OsReV6 (P4/mmm, tetragonal) by r2SCAN meta-GGA → R(450 nm) 53 %, R(550 nm) 57 %, R(633 nm) 57 %, R(650 nm) 58 %
Pt6MgSc (P4/mmm, tetragonal) by r2SCAN meta-GGA → R(450 nm) 71 %, R(550 nm) 57 %, R(633 nm) 52 %, R(650 nm) 53 %